Relaxed structures from a DFT study of interstitial Be at the Ga core of the 30° Shockley partial in GaSb (F-43m)

They can include metastable forms and reference structures, such as a clean host or a free molecule. Learned potentials proposed many of the starting structures, and made any amorphous part.

The defect in the dipole's cell (BeGa288Sb288), relaxed in r2SCAN:
577
Lattice="23.1983 -21.2788 1.0439 21.9976 21.2788 -0.9209 0 0 17.3492" pbc="T T T"
Sb 13.513 10.183 -0.39
Ga 31.07 11.062 -0.311
Sb 18.603 6.636 -0.199
Sb 26.128 6.616 -0.166
Ga 21.115 7.509 -0.164
Ga 28.623 7.497 -0.224
Sb 28.589 10.149 -0.227
Sb 21.085 10.164 -0.177
Ga 23.591 11.043 -0.171
Ga 16.04 11.054 -0.25
Sb 16.066 13.719 -0.22
Ga 26.091 14.584 -0.163
Ga 18.672 3.982 -0.127
Ga 26.207 3.962 -0.108
Sb 23.591 13.7 -0.132
Ga 18.591 14.591 -0.142
Sb 18.656 17.25 -0.051
Sb 26.118 17.241 -0.083
Ga 23.833 0.427 0.048
Ga 21.178 18.151 -0.024
Sb 14.017 -0.483 0.15
Ga 16.46 0.449 0.057
Ga 14.035 -3.146 0.305
Ga 29.069 -3.034 0.257
Sb 34.212 -3.866 0.426
Ga 11.607 -6.83 0.502
Ga 34.206 -6.555 0.531
Sb 11.626 -4.216 0.51
Sb 9.076 -7.585 0.642
Ga 6.605 -3.132 0.774
Ga 36.758 -3.057 0.927
Sb 6.647 -0.454 0.935
Ga 4.211 0.48 1.048
Sb 44.591 -0.46 1.186
Ga 42.115 0.447 1.254
Sb 4.564 3.122 1.307
Ga 7.12 3.99 1.375
Sb 36.949 -0.408 1.45
Sb 7.177 6.652 1.478
Ga 37.319 4.054 1.62
Sb 37.35 6.691 1.659
Ga 9.714 7.503 1.69
Sb 12.358 3.045 1.831
Sb 34.829 3.22 1.828
Ga 32.344 7.566 1.805
Sb 32.336 10.203 1.831
Ga 12.253 11.102 1.751
Ga 29.966 3.944 1.946
Ga 14.864 3.976 1.947
Sb 14.809 6.636 1.861
Sb 29.885 6.606 1.925
Sb 17.309 10.176 1.933
Sb 10.365 -0.676 2.005
Sb 32.481 -0.385 1.987
Sb 22.373 6.622 2.013
Ga 17.328 7.517 1.955
Ga 24.875 7.5 2.002
Sb 24.84 10.154 1.993
Ga 27.339 11.032 1.95
Ga 19.826 11.05 1.989
Sb 19.838 13.708 2.03
Sb 27.329 13.684 1.986
Ga 22.349 14.593 2.048
Ga 27.652 0.419 2.116
Sb 19.941 3.09 2.065
Sb 27.47 3.078 2.059
Ga 22.445 3.968 2.073
Sb 22.399 17.251 2.137
Ga 24.906 18.149 2.114
Sb 25.15 -0.452 2.199
Ga 20.097 0.441 2.239
Sb 17.609 -0.45 2.287
Ga 12.733 0.437 2.262
Sb 20.258 -18.167 2.387
Ga 22.763 -17.265 2.351
Sb 22.831 -14.609 2.431
Ga 25.342 -13.721 2.441
Ga 22.829 -6.639 2.437
Sb 22.771 -3.986 2.367
Ga 17.752 -3.104 2.394
Ga 25.274 -3.103 2.366
Ga 17.845 -13.709 2.496
Sb 17.85 -11.06 2.521
Sb 25.369 -11.062 2.472
Ga 20.348 -10.176 2.473
Ga 27.884 -10.177 2.517
Sb 20.328 -7.523 2.455
Sb 27.881 -7.517 2.489
Ga 15.311 -6.663 2.536
Sb 15.271 -4.009 2.482
Sb 30.359 -3.958 2.461
Ga 32.857 -2.983 2.509
Ga 30.396 -6.618 2.57
Ga 10.334 -3.265 2.616
Sb 32.938 -11.094 2.683
Ga 12.845 -10.224 2.662
Sb 12.832 -7.582 2.695
Sb 35.472 -7.496 2.735
Ga 7.822 -6.716 2.828
Ga 34.771 0.684 2.779
Sb 7.838 -4.072 2.888
Ga 38.006 -6.653 2.982
Ga 8.107 0.452 2.994
Sb 38.059 -3.989 3.074
Ga 40.609 -3.131 3.17
Sb 3.047 -0.46 3.221
Ga 0.575 0.455 3.289
Sb 40.883 -0.475 3.408
Sb 8.429 3.068 3.53
Ga 38.426 0.415 3.558
Sb 38.534 3.1 3.742
Ga 36.107 7.554 3.849
Ga 10.996 3.885 3.923
Sb 10.992 6.576 3.892
Sb 13.514 10.182 3.948
Ga 33.593 4.15 4.011
Sb 33.588 6.763 3.973
Ga 13.513 7.502 4.003
Ga 31.087 11.054 4.023
Sb 31.182 3.081 4.143
Sb 18.596 6.629 4.14
Ga 28.635 7.5 4.099
Sb 28.597 10.155 4.105
Ga 16.037 11.061 4.09
Sb 16.056 13.728 4.123
Ga 31.297 0.399 4.245
Sb 16.149 3.09 4.16
Ga 18.665 3.973 4.213
Ga 26.208 3.964 4.217
Sb 26.139 6.619 4.166
Ga 21.109 7.506 4.174
Sb 21.085 10.163 4.16
Ga 23.592 11.046 4.166
Sb 23.601 13.704 4.203
Ga 18.582 14.594 4.201
Ga 26.105 14.591 4.173
Sb 23.715 3.084 4.251
Sb 18.637 17.253 4.299
Sb 26.154 17.251 4.251
Ga 21.157 18.15 4.321
Sb 21.399 -0.451 4.39
Sb 28.815 -0.453 4.365
Ga 16.292 0.445 4.426
Ga 23.888 0.433 4.358
Sb 23.995 -18.16 4.513
Ga 26.518 -17.259 4.527
Ga 21.509 -3.103 4.525
Sb 13.79 -0.477 4.544
Ga 19.022 -17.268 4.577
Sb 19.081 -14.612 4.646
Sb 26.592 -14.603 4.614
Ga 21.581 -13.722 4.609
Sb 21.597 -11.065 4.639
Ga 24.104 -10.181 4.636
Sb 24.088 -7.525 4.616
Ga 19.074 -6.645 4.625
Ga 26.599 -6.646 4.642
Sb 19.017 -3.992 4.56
Sb 26.545 -3.992 4.56
Ga 14.008 -3.127 4.645
Ga 29.052 -3.095 4.594
Ga 29.117 -13.721 4.679
Sb 29.154 -11.056 4.7
Ga 16.601 -10.184 4.701
Sb 16.581 -7.535 4.69
Sb 34.237 -3.861 4.749
Sb 14.115 -11.091 4.796
Ga 31.68 -10.172 4.823
Sb 31.695 -7.494 4.764
Ga 11.544 -6.654 4.848
Ga 34.214 -6.551 4.86
Sb 11.521 -3.984 4.862
Sb 9.069 -7.577 4.98
Ga 6.665 -3.145 5.105
Sb 6.912 -0.478 5.212
Ga 36.804 -3.086 5.25
Ga 4.411 0.452 5.34
Ga 34.874 0.69 5.279
Sb 44.51 -0.461 5.557
Ga 42.034 0.449 5.64
Sb 4.591 3.111 5.633
Sb 37.172 -0.466 5.72
Ga 7.134 3.982 5.694
Sb 7.188 6.647 5.802
Ga 37.339 4.064 5.931
Sb 37.359 6.699 5.998
Ga 9.72 7.502 6.021
Sb 34.867 3.206 6.094
Ga 12.252 11.104 6.087
Sb 12.319 3.026 6.188
Sb 14.796 6.62 6.204
Ga 32.349 7.567 6.177
Sb 32.336 10.205 6.183
Ga 14.845 3.953 6.293
Ga 29.931 3.978 6.3
Sb 22.376 6.621 6.347
Sb 29.876 6.633 6.271
Ga 17.319 7.506 6.293
Ga 24.878 7.498 6.334
Sb 17.305 10.168 6.268
Sb 24.839 10.152 6.329
Ga 19.824 11.044 6.326
Ga 27.339 11.025 6.286
Sb 27.324 13.676 6.328
Sb 32.702 -0.396 6.398
Sb 19.947 3.09 6.399
Sb 27.45 3.084 6.4
Ga 22.449 3.967 6.408
Sb 19.842 13.703 6.362
Ga 22.353 14.592 6.38
Ga 24.915 18.154 6.438
Ga 20.126 0.441 6.532
Ga 27.579 0.43 6.528
Sb 22.408 17.25 6.464
Sb 17.644 -0.455 6.556
Sb 25.098 -0.459 6.566
Sb 20.245 -18.165 6.731
Ga 22.754 -17.264 6.695
Sb 22.765 -3.989 6.71
Ga 17.755 -3.108 6.717
Ga 25.267 -3.109 6.708
Sb 22.824 -14.608 6.771
Ga 17.852 -13.705 6.83
Ga 25.335 -13.715 6.781
Sb 25.366 -11.059 6.809
Ga 20.35 -10.175 6.814
Sb 20.324 -7.523 6.799
Sb 27.883 -7.516 6.826
Ga 22.826 -6.642 6.779
Sb 15.274 -4.013 6.801
Sb 30.369 -3.958 6.801
Ga 32.886 -3.027 6.846
Ga 12.567 0.421 6.764
Sb 17.852 -11.056 6.862
Ga 27.884 -10.177 6.858
Ga 15.318 -6.666 6.861
Ga 30.402 -6.622 6.905
Sb 32.94 -11.096 7.018
Ga 12.845 -10.227 6.963
Sb 12.836 -7.587 6.959
Sb 35.467 -7.494 7.075
Ga 10.304 -3.261 7.141
Ga 7.816 -6.728 7.173
Ga 37.998 -6.651 7.334
Sb 7.815 -4.088 7.262
Sb 38.042 -3.987 7.44
Ga 40.586 -3.118 7.522
Sb 3.1 -0.453 7.484
Ga 7.936 0.478 7.5
Ga 0.623 0.455 7.571
Sb 10.288 -0.668 7.753
Sb 40.771 -0.455 7.802
Sb 8.39 3.091 7.886
Ga 38.289 0.478 7.962
Sb 38.509 3.138 8.092
Sb 10.981 6.584 8.234
Ga 36.102 7.566 8.186
Ga 10.975 3.897 8.272
Ga 33.628 4.018 8.308
Sb 33.617 6.671 8.307
Ga 13.506 7.506 8.341
Sb 13.512 10.185 8.285
Ga 28.621 7.5 8.449
Sb 28.589 10.151 8.447
Ga 16.039 11.054 8.426
Ga 31.073 11.059 8.362
Ga 31.373 0.47 8.542
Sb 16.169 3.087 8.496
Sb 31.167 3.115 8.481
Ga 18.673 3.982 8.547
Sb 18.604 6.636 8.476
Sb 26.127 6.618 8.508
Ga 21.116 7.508 8.51
Sb 21.085 10.163 8.498
Ga 23.592 11.042 8.503
Sb 16.065 13.719 8.457
Sb 23.591 13.699 8.542
Ga 18.59 14.593 8.533
Ga 26.092 14.581 8.511
Sb 23.705 3.081 8.593
Ga 26.198 3.965 8.565
Sb 26.118 17.239 8.591
Sb 18.654 17.252 8.624
Sb 21.339 -0.452 8.742
Sb 28.888 -0.45 8.683
Ga 16.464 0.449 8.732
Ga 23.83 0.428 8.718
Ga 21.176 18.152 8.651
Sb 24.006 -18.162 8.843
Sb 14.019 -0.483 8.824
Ga 19.015 -17.267 8.922
Ga 26.527 -17.263 8.853
Sb 26.597 -14.606 8.942
Ga 21.578 -13.722 8.95
Sb 19.002 -3.989 8.9
Sb 26.549 -3.987 8.898
Ga 21.496 -3.104 8.865
Ga 29.06 -3.098 8.933
Sb 19.076 -14.61 8.988
Ga 29.123 -13.734 9.01
Sb 21.6 -11.066 8.977
Sb 29.154 -11.067 9.036
Ga 16.59 -10.185 9.04
Ga 24.106 -10.18 8.976
Sb 16.564 -7.534 9.031
Sb 24.093 -7.524 8.954
Ga 19.059 -6.643 8.965
Ga 26.604 -6.643 8.979
Ga 14.035 -3.146 8.979
Sb 14.092 -11.065 9.135
Sb 31.687 -7.502 9.105
Sb 34.221 -3.88 9.105
Ga 31.677 -10.18 9.16
Ga 11.607 -6.83 9.177
Ga 34.206 -6.566 9.207
Sb 11.626 -4.216 9.184
Sb 9.077 -7.587 9.316
Ga 6.605 -3.132 9.448
Ga 36.766 -3.047 9.606
Sb 6.647 -0.454 9.609
Ga 4.211 0.48 9.723
Sb 44.587 -0.46 9.865
Ga 42.109 0.445 9.935
Sb 4.563 3.121 9.982
Sb 36.938 -0.402 10.093
Ga 7.119 3.99 10.05
Sb 7.176 6.651 10.153
Ga 37.313 4.055 10.299
Sb 37.35 6.693 10.335
Ga 9.713 7.502 10.365
Ga 12.252 11.101 10.428
Sb 12.358 3.045 10.505
Sb 34.827 3.223 10.501
Sb 14.809 6.637 10.535
Ga 32.354 7.561 10.478
Sb 32.338 10.201 10.505
Ga 14.865 3.976 10.622
Sb 29.881 6.632 10.61
Ga 17.328 7.516 10.629
Sb 17.309 10.175 10.608
Ga 27.341 11.029 10.628
Sb 10.366 -0.676 10.679
Sb 19.943 3.09 10.741
Sb 27.455 3.084 10.738
Ga 29.937 3.978 10.675
Sb 22.374 6.621 10.689
Ga 24.876 7.499 10.68
Sb 24.841 10.153 10.669
Ga 19.826 11.049 10.663
Sb 19.839 13.708 10.703
Sb 27.33 13.681 10.661
Ga 22.35 14.593 10.722
Sb 32.501 -0.442 10.785
Ga 27.612 0.43 10.843
Ga 22.446 3.967 10.753
Sb 22.4 17.25 10.811
Ga 24.907 18.148 10.788
Sb 25.122 -0.457 10.883
Ga 12.734 0.437 10.936
Ga 20.102 0.441 10.917
Ga 22.761 -17.266 11.028
Sb 22.767 -3.988 11.043
Ga 25.27 -3.108 11.048
Sb 17.613 -0.45 10.963
Sb 20.257 -18.168 11.063
Sb 22.829 -14.611 11.106
Ga 25.34 -13.725 11.117
Sb 25.365 -11.067 11.147
Ga 20.348 -10.177 11.148
Sb 20.326 -7.524 11.13
Ga 22.827 -6.641 11.114
Sb 30.344 -3.979 11.149
Ga 17.753 -3.103 11.069
Ga 17.844 -13.709 11.171
Sb 17.849 -11.06 11.197
Ga 27.88 -10.186 11.193
Sb 27.873 -7.527 11.166
Ga 15.312 -6.663 11.212
Ga 30.388 -6.638 11.247
Sb 15.272 -4.008 11.157
Ga 32.853 -3.057 11.198
Ga 12.845 -10.223 11.338
Ga 10.335 -3.265 11.29
Ga 34.793 0.699 11.278
Sb 32.937 -11.096 11.359
Sb 12.832 -7.581 11.37
Sb 35.47 -7.497 11.416
Ga 7.823 -6.717 11.501
Sb 7.839 -4.073 11.562
Ga 38.004 -6.654 11.659
Ga 8.108 0.452 11.669
Sb 38.057 -3.991 11.752
Ga 40.606 -3.13 11.846
Sb 3.048 -0.461 11.896
Ga 0.576 0.454 11.964
Sb 40.865 -0.473 12.088
Ga 38.393 0.394 12.208
Sb 8.43 3.068 12.204
Sb 38.529 3.084 12.414
Ga 36.105 7.555 12.523
Ga 10.997 3.885 12.597
Sb 10.992 6.576 12.567
Sb 13.514 10.182 12.624
Ga 33.599 4.159 12.653
Sb 33.585 6.769 12.659
Ga 13.513 7.502 12.678
Ga 31.087 11.055 12.696
Sb 16.149 3.09 12.834
Sb 31.185 3.093 12.833
Sb 18.597 6.629 12.815
Sb 26.139 6.619 12.846
Ga 21.11 7.505 12.85
Ga 28.635 7.501 12.794
Sb 21.085 10.162 12.834
Sb 28.597 10.156 12.787
Ga 23.593 11.045 12.841
Ga 16.037 11.06 12.765
Sb 16.057 13.726 12.798
Ga 26.106 14.591 12.847
Sb 23.716 3.083 12.932
Ga 18.665 3.972 12.889
Ga 26.209 3.964 12.911
Sb 23.602 13.704 12.878
Ga 18.583 14.592 12.875
Sb 26.155 17.251 12.925
Ga 31.261 0.416 12.961
Sb 18.638 17.25 12.97
Ga 21.157 18.149 12.994
Sb 21.4 -0.45 13.073
Sb 28.793 -0.453 13.069
Ga 16.293 0.445 13.101
Ga 23.89 0.433 13.056
Sb 23.995 -18.161 13.189
Ga 26.517 -17.26 13.203
Sb 19.018 -3.992 13.236
Sb 26.541 -3.994 13.241
Ga 21.509 -3.103 13.204
Sb 13.791 -0.477 13.218
Ga 19.014 -17.273 13.251
Sb 19.077 -14.616 13.321
Sb 26.592 -14.604 13.289
Ga 21.578 -13.724 13.284
Sb 21.595 -11.067 13.314
Ga 24.102 -10.182 13.312
Sb 24.086 -7.527 13.292
Ga 19.074 -6.645 13.301
Ga 26.596 -6.647 13.319
Ga 14.008 -3.127 13.32
Ga 29.048 -3.096 13.284
Ga 29.116 -13.722 13.355
Sb 29.153 -11.058 13.377
Ga 16.601 -10.184 13.377
Sb 16.581 -7.535 13.366
Sb 31.692 -7.498 13.443
Sb 34.23 -3.867 13.445
Sb 14.115 -11.09 13.472
Ga 31.679 -10.175 13.499
Ga 11.544 -6.654 13.524
Ga 34.21 -6.555 13.543
Sb 11.521 -3.983 13.537
Sb 9.069 -7.577 13.654
Ga 6.666 -3.145 13.779
Ga 34.796 0.674 13.79
Ga 36.799 -3.078 13.923
Sb 6.913 -0.478 13.886
Ga 4.413 0.452 14.014
Sb 44.508 -0.461 14.23
Ga 42.032 0.448 14.307
Sb 4.592 3.11 14.308
Sb 37.114 -0.451 14.391
Ga 7.134 3.982 14.369
Sb 7.188 6.647 14.478
Ga 37.33 4.048 14.598
Sb 37.354 6.687 14.669
Ga 9.72 7.502 14.696
Sb 34.85 3.194 14.766
Ga 12.252 11.104 14.763
Sb 12.319 3.026 14.862
Sb 14.796 6.62 14.879
Ga 32.337 7.577 14.852
Sb 17.306 10.167 14.942
Sb 32.334 10.212 14.86
Ga 14.845 3.952 14.967
Ga 29.959 3.952 15.028
Sb 22.375 6.621 15.023
Sb 29.88 6.612 14.958
Ga 17.319 7.506 14.967
Ga 24.877 7.498 15.013
Sb 24.839 10.152 15.005
Ga 19.824 11.043 15
Ga 27.338 11.027 14.965
Sb 19.843 13.702 15.036
Sb 27.324 13.678 15.004
Sb 19.948 3.09 15.075
Sb 27.464 3.077 15.083
Ga 22.449 3.968 15.088
Ga 22.353 14.591 15.054
Sb 22.409 17.25 15.138
Ga 24.916 18.155 15.112
Sb 17.643 -0.455 15.232
Sb 32.628 -0.327 15.163
Ga 20.123 0.441 15.212
Sb 25.119 -0.454 15.257
Ga 27.611 0.421 15.271
Sb 20.243 -18.167 15.404
Ga 22.752 -17.264 15.369
Sb 22.824 -14.608 15.446
Sb 22.767 -3.988 15.387
Ga 17.755 -3.108 15.393
Ga 25.269 -3.105 15.392
Ga 12.566 0.421 15.438
Ga 17.847 -13.71 15.504
Ga 25.335 -13.714 15.456
Sb 17.849 -11.06 15.537
Sb 25.367 -11.057 15.484
Ga 20.348 -10.177 15.489
Ga 27.884 -10.173 15.533
Sb 20.325 -7.524 15.475
Sb 27.886 -7.512 15.502
Ga 15.318 -6.666 15.536
Ga 22.826 -6.641 15.456
Sb 15.274 -4.013 15.476
Sb 30.372 -3.946 15.486
Ga 32.877 -2.973 15.518
Ga 12.845 -10.227 15.639
Sb 12.836 -7.586 15.634
Ga 30.403 -6.61 15.58
Sb 32.94 -11.096 15.694
Sb 35.467 -7.495 15.753
Ga 7.816 -6.727 15.848
Ga 10.304 -3.261 15.816
Sb 7.815 -4.087 15.937
Ga 37.998 -6.649 16.006
Sb 38.041 -3.984 16.11
Ga 40.588 -3.127 16.193
Sb 3.102 -0.453 16.157
Ga 0.625 0.456 16.242
Ga 7.936 0.478 16.175
Sb 10.288 -0.668 16.428
Sb 40.777 -0.464 16.471
Ga 38.296 0.465 16.628
Sb 8.39 3.091 16.561
Sb 38.504 3.13 16.763
Ga 10.975 3.897 16.947
Sb 10.982 6.583 16.909
Ga 36.103 7.56 16.857
Ga 34.73 0.903 17.028
Ga 33.562 4.039 16.987
Sb 33.609 6.686 16.982
Ga 13.506 7.504 17.016
Be 31.374 0.474 17.227
Sb 31.183 2.944 17.154
Sb 16.168 3.087 17.17
Sb 23.71 3.08 17.269
Sb 21.341 -0.452 17.419
Sb 29.059 -0.386 17.361
Sb 24.007 -18.161 17.516
Ga 26.528 -17.262 17.527
Ga 21.496 -3.103 17.54
Ga 19.015 -17.27 17.595
Sb 26.598 -14.605 17.616
Ga 21.578 -13.722 17.623
Sb 24.101 -7.517 17.629
Ga 19.059 -6.643 17.64
Sb 19.002 -3.989 17.575
Sb 26.569 -3.969 17.573
Sb 19.074 -14.612 17.661
Ga 29.124 -13.732 17.685
Sb 21.602 -11.064 17.652
Sb 29.156 -11.064 17.711
Ga 16.589 -10.187 17.714
Ga 24.108 -10.174 17.651
Sb 16.564 -7.535 17.706
Ga 26.612 -6.626 17.654
Sb 14.091 -11.069 17.809
Ga 31.679 -10.174 17.834
Sb 31.689 -7.496 17.778
